BaNi$_{5}$Sb$_{3}$ (space group Cmcm) / r²SCAN / energy of formation: -0.4 eV/atom
C$_{16}$H$_{28}$N$_{2}$O$_{4}$ (space group P$\bar{1}$) / r²SCAN+rVV10 / energy of formation: -0.2 eV/atom
AgVO$_{3}$ (space group P2$_{1}$/m) / r²SCAN / energy of formation: -1.8 eV/atom
HfFeRhAl (space group F-43m) / r²SCAN / energy of formation: -0.7 eV/atom
KAuUSe3 (space group Cmcm) / r²SCAN+rVV10 / energy of formation: -1.2 eV/atom
CaPd2Ga2 (space group I4/mmm) / r²SCAN / energy of formation: -0.8 eV/atom
CaCo$_{4}$P$_{2}$ (space group P4$_{2}$/mnm) / r²SCAN / energy of formation: -0.5 eV/atom
Ba$_{2}$Ca$_{4}$Bi$_{3}$F$_{2}$ (space group I4/mmm) / r²SCAN+rVV10 / energy of formation: -1.9 eV/atom